Computed values

According to rev-vdW-DF2, CH₃ on acac-precovered Ir(111) (1.9 acac/nm²) (1.61 nm² cell, acac: acetylacetonate) has a minimum bond length from adsorbed-species carbon to surface iridium of 2.12 angstrom and an intra-adsorbate C–H bond length of 1.10 angstrom.